cubic CdTe(110) deposited on cubic GaAs(110) by r2SCAN+rVV10 with HSE06 band edges (remark: this method missed its lab check) → valence offset (film less substrate) -0.45 eV, conduction offset (film less substrate) -0.46 eV; vs observed: the interface of GaAs with CdTe: valence band offset 0.1 eV (in size, average, CdTe(111) on GaAs(001), photoemission), conduction band offset 0.03 eV (in size, (001) face, average, CdTe(001) on GaAs(001), photoemission)
orthorhombic Sc2Se3(001) deposited on rhombohedral LaAlO3(10-14) by r2SCAN+rVV10 with HSE06 band edges → valence offset (film less substrate) 2.18 eV, conduction offset (film less substrate) -1.81 eV
P-3m1 BaMg2As2(0001) on I-42d MgSiAs2(100) by r2SCAN+rVV10 with HSE06 band edges → valence offset (film less substrate) -0.07 eV, conduction offset (film less substrate) -0.25 eV
orthorhombic PbBr2(100) deposited on tetragonal MgTa2O6(100) by r2SCAN+rVV10 with HSE06 band edges → valence offset (film less substrate) 1.30 eV
tetragonal Ga2AsP(100) [zincblende (110)] deposited on cubic AlP(110) by r2SCAN+rVV10 with HSE06 band edges (remark: not checked against measurements) → valence offset (film less substrate) 1.05 eV, conduction offset (film less substrate) 0.55 eV
R-3c IrF3(10-14) on R-3m BaGeF6(01-12) by r2SCAN+rVV10 with HSE06 band edges → valence offset (film less substrate) 4.43 eV, conduction offset (film less substrate) -0.90 eV
monoclinic SrSiO3(10-1) deposited on trigonal BaMg2Bi2(0001) by r2SCAN+rVV10 with HSE06 band edges → valence offset (film less substrate) -5.22 eV, conduction offset (film less substrate) 0.67 eV
cubic ZrOS(100) deposited on cubic CrN(100) by r2SCAN+rVV10 with HSE06 band edges → valence offset (film less substrate) -1.45 eV, conduction offset (film less substrate) 0.42 eV
cubic Y2O3(110) deposited on rhombohedral ZnTiO3(10-14) by r2SCAN+rVV10 with HSE06 band edges → valence offset (film less substrate) 0.27 eV, conduction offset (film less substrate) 1.19 eV
tetragonal CuInS2(110) deposited on tetragonal InGaP2(112) [zincblende (110)], lattice match 2 by r2SCAN+rVV10 with dielectric-dependent hybrid r2SCAN band edges (remark: not checked against measurements) → valence offset (film less substrate) 0.05 eV, conduction offset (film less substrate) -0.69 eV
F-43m BAs(110) on P21/c La2SiO5(010) by r2SCAN+rVV10 with HSE06 band edges → valence offset (film less substrate) 2.41 eV, conduction offset (film less substrate) -2.08 eV
cubic AgI(110) deposited on tetragonal InGaSb2(112) [zincblende (110)], lattice match 2 by r2SCAN+rVV10 with dielectric-dependent hybrid r2SCAN band edges (remark: not checked against measurements) → valence offset (film less substrate) -1.65 eV, conduction offset (film less substrate) 1.26 eV
cubic GaN(110) deposited on trigonal HfS2(0001) by r2SCAN+rVV10 with HSE06 band edges → valence offset (film less substrate) 0.58 eV, conduction offset (film less substrate) 1.74 eV
tetragonal Ba2OTe(001) deposited on trigonal La2O3(0001) by r2SCAN+rVV10 with HSE06 band edges → valence offset (film less substrate) 1.59 eV, conduction offset (film less substrate) -1.27 eV
Fm-3m Rb2PbCl6(110) on F-43m GaSb(110) by r2SCAN+rVV10 with HSE06 band edges → valence offset (film less substrate) -2.55 eV, conduction offset (film less substrate) -0.88 eV
tetragonal ScVO4(101) deposited on monoclinic HfSe3(001) by r2SCAN+rVV10 with HSE06 band edges → valence offset (film less substrate) -1.68 eV, conduction offset (film less substrate) 1.63 eV
tetragonal CdAs2(100) deposited on rhombohedral InBO3(10-14) by r2SCAN+rVV10 with HSE06 band edges → valence offset (film less substrate) 3.42 eV, conduction offset (film less substrate) -0.43 eV
tetragonal AgYTe2(001) deposited on SiO2(001) (P41212) by r2SCAN+rVV10 with HSE06 band edges → valence offset (film less substrate) 4.01 eV, conduction offset (film less substrate) -2.10 eV
tetragonal SnO2(110) deposited on hexagonal GaN(10-10) by r2SCAN+rVV10 with HSE06 band edges → valence offset (film less substrate) -1.57 eV, conduction offset (film less substrate) -1.92 eV
cubic GaAs(110) deposited on tetragonal AgInS2(110) by r2SCAN+rVV10 with dielectric-dependent hybrid r2SCAN band edges (remark: not checked against measurements) → valence offset (film less substrate) 0.98 eV, conduction offset (film less substrate) 0.57 eV
orthorhombic Rb2S3(010) deposited on hexagonal GaN(11-20) by r2SCAN+rVV10 with HSE06 band edges → valence offset (film less substrate) 0.34 eV, conduction offset (film less substrate) -0.47 eV
monoclinic Lu2Si2O7(010) deposited on orthorhombic ThS2(001) by r2SCAN+rVV10 with HSE06 band edges → valence offset (film less substrate) -2.64 eV, conduction offset (film less substrate) 2.44 eV
cubic ZnS(110) deposited on tetragonal Si3Ge(112) [diamond structure (110)], lattice match 4 by r2SCAN+rVV10 with HSE06 band edges (remark: this method missed its lab check) → valence offset (film less substrate) -1.96 eV, conduction offset (film less substrate) 0.62 eV
cubic PbS(100) deposited on cubic IrAs3(100) by r2SCAN+rVV10 with HSE06 band edges → valence offset (film less substrate) -0.32 eV
tetragonal InGaAs2(001) [zincblende (100)] deposited on cubic GaAs(100), lattice match 2 by r2SCAN+rVV10 (remark: not checked against measurements) → valence offset (film less substrate) 0.10 eV, conduction offset (film less substrate) -0.58 eV
cubic GaAs(110) deposited on cubic ZnSe(110) by r2SCAN+rVV10 with HSE06 band edges → valence offset (film less substrate) 1.03 eV; vs observed: the interface of GaAs with ZnSe: valence band offset 1 eV (GaAs's edge is the higher, approximate)
cubic PbF2(111) deposited on hexagonal MoS2(0001) by r2SCAN+rVV10 with HSE06 band edges → valence offset (film less substrate) -1.57 eV
hexagonal MoTe2(0001) deposited on cubic CoCr2O4(111) by r2SCAN+rVV10 with HSE06 band edges → valence offset (film less substrate) 1.17 eV, conduction offset (film less substrate) -1.48 eV
Ia-3d Gd3Ga5O12(110) on Pm-3m BaZrO3(110) by r2SCAN+rVV10 with HSE06 band edges (remark: 4f levels left out) → valence offset (film less substrate) -0.36 eV, conduction offset (film less substrate) 0.16 eV
tetragonal Sr2ZnN2(001) deposited on cubic SrS(100) by r2SCAN+rVV10 with HSE06 band edges → valence offset (film less substrate) 2.35 eV, conduction offset (film less substrate) 0.55 eV
tetragonal CuInSe2(110) deposited on tetragonal CdSnP2(110) by r2SCAN+rVV10 (remark: not checked against measurements) → valence offset (film less substrate) 0.41 eV, conduction offset (film less substrate) -0.41 eV
P-1 In4Sn3O12(001) on R-3 Y6WO12(10-11) by r2SCAN+rVV10 with HSE06 band edges → valence offset (film less substrate) -0.50 eV, conduction offset (film less substrate) -2.14 eV